Computed values

1. carbon (Fd-3m), substitutional Ni impurity (Ni_{C}), charge -1, 3 unpaired electrons: HSE06 (partly with r2SCAN force constants) + T-matrix (remark: not checked against measurements; leaves out scattering by the defect's spin or reorientation; from a small supercell, whose images affect the defect strongly) first (lowest) phonon-scattering resonance frequency, from phase shifts, whether sharp or broad 8.1 THz
2. zinc-blende SiGe (F-43m), interstitial vanadium (V, which isn't a vacancy), an ordered alloy, charge +2, spin 3/2, about Td symmetry, nucleus: Si with 4 Ge at 2.40 Å, 6.07 Å from the atom with the most spin, mean of 12 alike: r2SCAN on HSE06 geometries N↑ − N↓ in the atom's Voronoi cell 0.005 electrons
3. Ti atom dissolved interstitially in amorphous Al3O3N, charge 0, mean over cells' lowest sites: r2SCAN meta-GGA (remark: not checked against measurements; a learned potential made the glass) solution energy relative to bulk Ti 1.88 eV, E_sol (ref. free Ti atom) -2.77 eV
4. low-density a-InGaZnO4 model with ρ = 5.24 g·cm⁻³, In atom (bonded to 6 O; 2.83 Å from the defect) at interstitial H (charge +1; as a hydroxyl; nearest metals Ga at 2.4 Å, Ga at 2.6 Å, In at 2.8 Å, In at 3.1 Å and Zn at 3.3 Å): HSE06 on r2SCAN geometries (remark: such values missed their lab check, which had only other elements; a learned potential made the glass; includes a lasting rearrangement of the glass) C_Q(¹¹⁵In) 281 MHz
5. amorphous In-Ga oxide (In:Ga = 2:1), O atom (bonded to 2 In and 1 Ga; 2.45 Å from the defect) at interstitial H (charge -1; as a hydroxyl; nearest metals Ga at 2.6 Å, In at 2.7 Å, In at 2.7 Å, In at 2.8 Å and Ga at 3.0 Å): r2SCAN meta-GGA (remark: not checked against measurements; a learned potential made the glass; it may ionize in a larger cell; metals trap two of the electrons, and in HSE06 such forms are almost never as stable as charge +1; without the cell's charged background, about 0.2 eV higher per unit of positive charge; with the core hole its sign may differ) initial-state O 1s binding energy relative to the average for oxygen in the defect-free film -0.24 eV, initial-state O 1s core-level binding energy shift relative to the same atom in the defect-free structure 0.01 eV
6. aqueous conversion of [Ce(C4H4O4)(H2O)8]⁺ (capped square antiprismatic, doublet, ligand bound by 1 carboxyl O) to [Ce(C4H4O4)(H2O)6]⁺ (dodecahedral, doublet, ligand bound by 2 carboxyl O), balanced by liquid water; ligand, in any protonation state: succinate: ωB97M-V/SMD//B3LYP-D4 with no outer waters (remark: not checked against measurements) standard Gibbs free energy change at 25 °C -1.0 kJ mol⁻¹
7. gaseous Si(OH)2, name: dihydroxosilicon: binary-encounter-Bethe (BEB) theory on G0W0 levels//ωB97X-D3(BJ) (remark: not checked against measurements) electron-impact ionisation rate coefficient for Maxwellian electrons at kT = 2 eV 1.9e-16 m³/s, electron-impact ionisation rate coefficient for Maxwellian electrons at kT = 3 eV 1.5e-15 m³/s, electron-impact ionisation rate coefficient for Maxwellian electrons at kT = 5 eV 9.4e-15 m³/s, electron-impact ionisation rate coefficient for Maxwellian electrons at kT = 10 eV 4.8e-14 m³/s
8. otherwise H-covered Si(001)-2×1, band of the antisymmetric Si-H stretch of SiH3 bonded to Ge (4 modes per cell) at the reacting site after the step Si2H6(g) → SiH3* + SiH3* (at the two atoms of one dimer (bare Ge and bare Ge)), 2.4 nm² cell: DFT (PBEsol) (remark: not checked against measurements; the product may have lower forms) infrared intensity I_⊥ (per cell, field perpendicular to the surface plane) 10 km/mol
9. (Si, Ce)-codoped t-ZrO2 (P42/nmc) with dopants on 3.12% and 3.12% of cation sites, respectively, stress-free, one quasi-random Zr30SiCeO64 cell: HSE06 hybrid DFT (remark: not checked against measurements) ⟨ε_∞⟩ 4.73
10. α-cristobalite SiO2(101) with 2.4 OSiMe3 and 2.4 OH per nm², Cl atom (in Cl2Si; bonded to Si; one of 2 alike) of reacted SiCl2 (turned into CH3Cl2Si (with CH3 from the slab, on Si)), coverage 0.61 per nm²: r2SCAN ΔSCF on r2SCAN+rVV10 geometries (remark: its lab check passed, but had no case like this; one of several forms of this termination; other products may be lower) Cl 2p3/2 binding energy (referenced to the vacuum level of the adsorbate-free surface, calibrated to one measured line) 204.33 eV
11. layered hexagonal (held flat) GaN with Mg on 6.25% of the cation sites and W on 2.08% of the cation sites, stress-free, one quasi-random Ga44Mg3WN48 cell: DFT (PBEsol) (remark: not checked against measurements) energy difference from the wurtzite phase, E − E_wurtzite 392.2 meV per formula unit
12. zircon-type ZrSiO4, P-on-Si substitution (P_{Si}), net spin 1 μB at charge -2 and 0 μB at charge -3, in a metastable form at charge -3: r2SCAN meta-GGA (remark: one charge is never the lowest (negative U); one charge would lose its carrier to a band; from an extrapolated curve; such values missed their lab check) E(q = -3, R_eq of q = -2) − E(q = -3, R_eq of q = -3) 0.92 eV, S (q = -3, from the q = -2 geometry) 22